Simulation summary

Task: estimate the r2SCAN meta-GGA result for La3Co2Ga3O12 in Ia-3d.
Answer: bulk modulus 167 GPa

Q: What does r2SCAN meta-GGA give for BrI6Li7 in R3?
A: The bulk modulus is 16 GPa.